* AuCu3-type YTl3 (Pm-3m), (111) surface, 5.4 Å film: DFT-r2SCAN average nearest-neighbor distance 3.123 Å, film thickness (nucleus to nucleus) 2.965 Å, minimum atomic pair distance r_min 3.115 Å
* Sr3Mg2Au3Sn (Amm2), (110) surface, 8.2 Å film: DFT-r2SCAN average nearest-neighbor distance 2.871 Å, film thickness (nucleus to nucleus) 7.632 Å, minimum atomic pair distance r_min 2.668 Å
* tetragonal HfPd₂Cu(110) slab (P4/mmm, No. 123), 7.1 Å film: DFT-r2SCAN average nearest-neighbor distance 2.657 Å, film thickness (nucleus to nucleus) 4.753 Å, minimum atomic pair distance r_min 2.605 Å
* Pd₂In₃, (100) film, about 11 Å thick, with Mg for the outermost In: DFT-PBEsol average nearest-neighbor distance 2.686 Å, out-of-plane distance between the outermost atoms 9.218 Å, nearest-neighbor distance between a substituted site and the rest of the film 2.696 Å
* monoclinic Hf₂S₃(010) slab (C2/m, No. 12), 15.9 Å film: DFT-r2SCAN average nearest-neighbor distance 2.489 Å, film thickness (nucleus to nucleus) 14.46 Å, minimum atomic pair distance r_min 2.423 Å
* monoclinic VTe2 (C2/m), sheet, 2 layers: rVV10 (remark: doubtful) average nearest-neighbor distance 2.667 Å, out-of-plane distance between the outermost atoms 10.45 Å, average layer spacing d_avg 6.665 Å
* orthorhombic Hf₂Zr₃Rh₃(100) slab (Immm, No. 71), 6.8 Å film: DFT-PBEsol average nearest-neighbor distance 2.580 Å, film thickness (nucleus to nucleus) 5.223 Å, minimum atomic pair distance r_min 2.479 Å
* orthorhombic Zr₂Ni₂In(110) slab (Cmmm, No. 65), 15.0 Å film: DFT-r2SCAN average nearest-neighbor distance 2.553 Å, film thickness (nucleus to nucleus) 13.60 Å, minimum atomic pair distance r_min 2.435 Å
* tetragonal MoPtNi₂(100) slab (I4/mmm, No. 139), 3.7 Å film: DFT-r2SCAN average nearest-neighbor distance 2.464 Å, film thickness (nucleus to nucleus) 2.206 Å, minimum atomic pair distance r_min 2.437 Å
* monoclinic Ga₂SSe₂(010) slab (Cm, No. 8), 5.6 Å film: DFT-HSE06 average nearest-neighbor distance 2.269 Å, film thickness (nucleus to nucleus) 6.276 Å, minimum atomic pair distance r_min 2.175 Å
* trigonal CoSe₂ (P-3m1, No. 164), sheet, 1 layer: r2SCAN+rVV10 average nearest-neighbor distance 2.356 Å, out-of-plane distance between the outermost atoms 2.761 Å, lattice parameter a 3.307 Å
* tetragonal SrLaGe₄(100) slab (I-4m2, No. 119), 11.2 Å film: DFT-PBEsol average nearest-neighbor distance 2.688 Å, film thickness (nucleus to nucleus) 9.559 Å, minimum atomic pair distance r_min 2.406 Å